PBEsol ΔSCF on r2SCAN+rVV10 geometries gives a Mo atom (in ClMoO2; bonded to 2 O and Cl, and to O of the surface) of reacted MoO2Cl2 (split into ClHMoO3 (with OH from the slab, with no bond to the surface) and Cl (on Zn)) on hydroxylated wurtzite ZnO(101̄0) with 3.0 on-top OH, 3.0 μ-OH and 3.0 H₂O per square nanometre (adsorbed at a surface density of 0.75 × 10¹⁴ per cm²) (remark: not checked against measurements; other products may be lower; less sure, as electrons probably drifted into a level that the hole pulls down; less sure for a transition metal in a compound) a binding-energy shift ΔEB of the Mo 3d5/2 level from that of Mo bound to 2 O and 2 Cl in gaseous MoO₂Cl₂ of -2.41 eV.